First-principles data

We ran HSE on Y(Ba) in Ba2Y(CO3)2F3 (No. 60) and found that its (+1/−1) CTL above the VBM is 5.54 eV, its (+1/−1) CTL below the CBM is 1.82 eV, its (−1/−3) CTL above the VBM is 6.34 eV and its (−1/−3) CTL below the CBM is 1.02 eV. We ran r2SCAN+rVV10 with HSE06 band edges on Cl(i) in CdCON2H4Cl2 (No. 2) (remark: further charges may be stable) and found that its (+1/−1) CTL above the VBM is 1.80 eV and its (+1/−1) CTL below the CBM is 3.45 eV. We ran r2SCAN+rVV10 on Ga2HfBr6 (No. 162) and found that its first-neighbor distance r(Hf–Br) is 2.62 Å and its first-neighbor distance r(Ga–Br) is 3.04 Å. When C8H5CoKO5 (No. 15) is calculated with r2SCAN+rVV10, the E_exf per unit area is 16.3 meV Å⁻², the per-atom exfoliation energy is 17 meV atom⁻¹, the depth of the monolayer valence band maximum below the vacuum level is 3.01 eV and the monolayer EA is 1.54 eV. When the (331) facet of fluorite-type cobalt(II) fluoride (half a layer of F termination above half a layer of Co, half a layer of F and F, from the bulk band edges) is calculated with r2SCAN+U, the valence band maximum below the vacuum level is 7.3 eV. When the (11-20) facet of barium hexafluorogermanate (BaGeF6) (No. 166) (2 F termination above BaGeF2, from the bulk band edges) is calculated with HSE, the valence band maximum below the vacuum level is 10.7 eV. When Si(V) in yttrium orthovanadate (YVO4) (No. 63) is calculated with HSE, the (0/−1) CTL above the VBM is 1.02 eV and the (0/−1) CTL below the CBM is 3.86 eV. When Cl(O) in RbYO2 (No. 166) is calculated with HSE, the (+1/0) CTL above the VBM is 5.12 eV and the (+1/0) CTL below the CBM is 0.04 eV.